Simulation summary

Calculations on the reaction Ge-Se + H2 → Ge-H + H-Se of one molecule with one Ge-Se bond in GeSe2 with an amorphous structure (at the saddle point for breaking one 2.56 Å bond between the attacked Ge (bonded to 2 Se) and the leaving Se (bonded to 2 Ge, bond angle 111°), selected for its low transition state) with r2SCAN+rVV10 (remark: a learned potential made the glass; other bonds change too; the highest of 2 saddles; a higher saddle may lie on the way) yield a distance between the attacked Ge and the leaving Se of 4.60 angstrom, an interatomic distance from the attacked Ge center to the attacking H of the reacting molecule of 2.62 angstrom, a r(attacking H···transferred H) of 0.76 angstrom and a distance between the leaving Se and the transferred H of 2.66 angstrom.